DFT results

compound  symmetry  case  functional  remark  result
3C-SiC  F-43m, no. 216  rhodium at the silicon position (RhSi), 3C polytype, charge 0, spin 1/2, about C3v symmetry, nucleus: C with 4 Si at 1.89 Å, 5.68 Å from the atom with the most spin  DD-PBE0 on HSE06 geometries  -  isotropic ¹³C hyperfine coupling a 7.19 MHz; axial ¹³C hyperfine coupling b (A∥ = a + 2b) 0.08 MHz; net spin on the atom (in its Voronoi cell) 0.001 electrons
cubic C  Fd-3m, no. 227  germanium on a lattice site adjacent to sulfur on a lattice site (GeC–SC), charge -1, spin 1/2, about Cs symmetry, nucleus: C with 4 C at 1.50 to 1.58 Å, 1.5 Å from the atom with the most spin  DD-PBE0 on HSE06 geometries  -  isotropic ¹³C hyperfine coupling a 52.7 MHz; axial ¹³C hyperfine coupling b (A∥ = a + 2b) 1.08 MHz; net spin on the atom (in its Voronoi cell) 0.009 electrons
m-ZrO2  -  carbon at the oxygen position adjacent to hafnium at the zirconium position (CO–HfZr), charge +3, spin 1/2, on the O site with 3 Zr at a mean 2.09 Å, about C1 symmetry, nucleus: C with 2 O at 1.38 to 1.39 Å, 2 Zr at 2.33 to 2.64 Å and 1 Hf at 2.46 Å, part of the defect and with the most spin  DD-PBE0 on HSE06 geometries  -  isotropic ¹³C hyperfine coupling a 85.9 MHz; axial ¹³C hyperfine coupling b (A∥ = a + 2b) 56.1 MHz; net spin on the atom (in its Voronoi cell) 0.516 electrons
zinc blende BN  -  carbon at the nitrogen position adjacent to magnesium at the boron position (CN–MgB), charge +1, spin 1/2, about C1 symmetry, nucleus: C with 3 B at 1.52 to 1.61 Å, 1 N at 1.56 Å and 1 Mg at 1.92 Å, part of the defect, 3.23 Å from the atom with the most spin  HSE06  probably depends on the cell's size  isotropic ¹³C hyperfine coupling a -0.45 MHz; axial ¹³C hyperfine coupling b (A∥ = a + 2b) 2.52 MHz; net spin on the atom (in its Voronoi cell) 0.017 electrons; net p spin on the atom (in its PAW sphere) 0.013 electrons
alpha-Al2O3  R-3c  C on Al's site next to C on Al's site, charge +3, spin 1/2, about C1 symmetry, nucleus: C with 3 O at 1.26 to 1.31 Å, part of the defect, 2.83 Å from the atom with the most spin  HSE06  -  isotropic ¹³C hyperfine coupling a -0.20 MHz; axial ¹³C hyperfine coupling b (A∥ = a + 2b) 0.80 MHz; net spin on the atom (in its Voronoi cell) 0.000 electrons
β-Si3N4  P63/m, no. 176  carbon at the nitrogen position adjacent to silicon on the nitrogen site (CN–SiN), charge +1, spin 1/2, on the N site with 3 Si at a mean 1.73 Å and the N site with 3 Si at a mean 1.73 Å, about C1 symmetry, nucleus: C with 4 Si at 1.86 to 1.88 Å, part of the defect, 1.88 Å from the atom with the most spin  DD-PBE0 on HSE06 geometries  this charge is never the stable one  isotropic ¹³C hyperfine coupling a -4.01 MHz; axial ¹³C hyperfine coupling b (A∥ = a + 2b) 0.89 MHz; net spin on the atom (in its Voronoi cell) 0.002 electrons